gas-phase ion-pair formation e⁻ + GaH(NMe2) → GaH⁺ + NMe2⁻ + e⁻ / r²SCAN-D4//ωB97X-D3(BJ) (remark: not checked against measurements) / thermochemical threshold energy at 0 K: 9.64 eV
gas-phase dissociation SiH3Me⁺ → SiH2Me⁺ + H / ωB97M-V//ωB97X-D3(BJ) (remark: not checked against measurements) / dissociation energy at 0 K: 0.75 eV